First-principles data

crystal  space group  system  theory  remark  result
layered hexagonal MgMoN₂  -  -4.5% biaxial strain in (101̄0), no Poisson relaxation  rSCAN  -  computed E_g 0.90 eV
fcc Ir  -  uniaxial [111] strain of -0.75%  r2SCAN+D3(BJ)  -  bulk resistivity × MFP, basal plane 3.680 10⁻¹⁶ Ω m²; bulk resistivity × MFP, c direction 3.755 10⁻¹⁶ Ω m²; strain energy per atom 1.641 meV atom⁻¹; uniaxial normal stress (compression negative) -5.090 GPa
Hf₄ZnGaO₂  P6̄m2, no. 187  -  SevenNet-0 (machine-learned potential)  -  Voigt–Reuss–Hill shear modulus 69.06 GPa; E_Hill 181.3 GPa; elastic constant C11 224.1 GPa; elastic constant C12 100.8 GPa; elastic constant C13 138.3 GPa; elastic constant C33 272.1 GPa
YLiAu4  R3m  -  r2SCAN-L  doubtful: it includes the strain energy of another functional's geometry  formation energy from the elements -0.57 eV per atom
Ga4Al2P5Sb  P3m1  -  GFN1-xTB (tight binding)  -  elastic constant C44 23.42 GPa; isotropic Poisson ratio (VRH) 0.314; calculated Vickers hardness (empirical relation) 4.474 GPa; longitudinal acoustic velocity (polycrystalline average) 5.426 km/s; isotropic aggregate V_S 2.826 km/s; Θ_D (elastic) 332.3 K
BaSr5Si2O10  Fmm2  -  GGA-PBEsol  -  V/N 14.5 Å³ per atom
InAl₅P₆  R3, no. 146  -  HSE06+BSE  -  refractive index at 589 nm including excitonic effects 3.156
ordered Mg₀.₅Cd₀.₂₅Zn₀.₂₅S  P4̄2m, no. 111  -  PBEsol+U  -  computed E_g 2.30 eV
LuCuGe  P6₃mc, no. 186  -  r²SCAN  -  V/N 17.6 Å³ per atom
Tl₃H₂F  Immm, no. 71  at 1.5 GPa  HSE06  -  computed E_g 0.00 eV
Cu₂AuZn₃  P4/mmm, no. 123  lattice fixed to that of Pt₂AuZn₃  optB88-vdW  -  computed E_g 0.00 eV
HgInCl  F-43m  -  vdW-DF2  -  conduction-band effective mass 0.77 m_e
Co₃Cu  I4/mmm, no. 139  -  HSE03  -  computed E_g 0.00 eV
MgIn₂Se₄  I4̄2m, no. 121  -  r²SCAN  -  V/N 28.7 Å³ per atom
ordered Ge₀.₁Si₀.₉  Imm2, no. 44  -  GGA-PBEsol  -  hole effective mass m_h* harmonically averaged over directions 0.206 m_e; Voigt–Reuss–Hill shear modulus 60.85 GPa; E_Hill 149.4 GPa; isotropic Poisson ratio (VRH) 0.227; calculated Vickers hardness (empirical relation) 9.188 GPa
TiWCN  Amm2, no. 38  -  r²SCAN  -  net magnetization 0.20 μB per atom
MnZnSe₂  R3̄m, no. 166  -  LDA  not the ground state  net magnetization 1.21 μB per atom
MgZnCd₅Te₇  Cm, no. 8  at 2 GPa  GGA-PBEsol  -  V/N 31.7 Å³ per atom
HfMo₅Ge₂  P4̄m2, no. 115  -  HSE06  without LO-TO splitting  highest phonon wavenumber at q = 0 (without LO–TO splitting) 317 cm-1
ordered W₀.₇₅Mo₀.₂₅C  P6̄m2, no. 187  -  GGA-PBEsol  -  elastic constant C33 964.8 GPa; elastic constant C44 309.7 GPa; isotropic Poisson ratio (VRH) 0.210; longitudinal acoustic velocity (polycrystalline average) 7.465 km/s; isotropic aggregate V_S 4.524 km/s; Θ_D (elastic) 685.1 K
ordered Hf₀.₅Zr₁.₅N₂Se  Cm, no. 8  -  r²SCAN  -  hole effective mass m_h* harmonically averaged over directions 0.433 m_e; highest zone-center phonon frequency of the computed cell 675.2 cm-1; energy relative to the composition-weighted average of Hf₂N₂Se and Zr₂N₂Se in their P3̄m1 forms 0.365 meV atom⁻¹
MgCdZn3S5  R3m  +1% biaxial strain in the (0001) plane  r²SCAN  -  V/N 21.5 Å³ per atom
HfSn₂S₆  R3̄, no. 148  -  optPBE-vdW  -  computed E_g 0.60 eV
V5Ge  Cmmm  at 15 GPa  LDA  -  D(E) averaged from about 0.2 eV below to about 0.2 eV above E_F 0.862 states/eV per atom